Computed values

Within r2SCAN+U, tetragonal CoCrGeO6 in P42nm, No. 102 is found to have a Co-site V_zz of 2.01 ×10²¹ V/m², a η_Q(Co) of 0.77, an absolute value of eQV_zz/h at the cobalt nucleus of 20.4 MHz, a highest zero-field quadrupole resonance frequency of the Co nuclei of 4.10 MHz, a Cr-site V_zz of -6.37 ×10²¹ V/m² and a η_Q(Cr) of 0.88.
Within r2SCAN+rVV10, Ba6S5I in C2/m is found to have a formation enthalpy of -2.31 eV/atom.
Within DFT-r2SCAN, tetragonal CaAg2AlS4 in I-42m, No. 121 is found to have a volume of 20.8 Å³ per atom.
Within DFT-r2SCAN, orthorhombic La2AgAl3 in Fmmm, No. 69 is found to have a formation enthalpy of -0.45 eV/atom.